A neutral arsenic vacancy (V_As) (site 2 of 7) in In₂Ga₂Al₃As₇ (space group Cm) (56-atom host supercell, chemical potentials taken from the elemental phases) was studied in r2SCAN meta-GGA (remark: doubtful), where its formation energy E_f equals 2.5 eV.
A neutral arsenic-on-gallium antisite defect (As_Ga) (site 4 of 4) in InGa₄AsSb₄ (space group Cm) (30-atom host supercell, chemical potentials taken from the elemental phases) was studied in MACE-MPA-0 (machine-learned potential), where its formation energy E_f equals 1.1 eV.
The neutral yttrium self-interstitial (Yᵢ) in YGaAl₂ (space group P4/mmm) (32-atom host supercell, chemical potentials taken from the elemental phases) was studied in r2SCAN meta-GGA, where its formation energy E_f equals 0.7 eV.
Within r²SCAN+rVV10, a neutral bromine-on-germanium antisite defect (Br_Ge) in Cs₂GeBr₆ (space group Fm-3m) (36-atom host supercell, chemical potentials taken from the elemental phases) is found to have a formation energy E_f of 4.2 eV.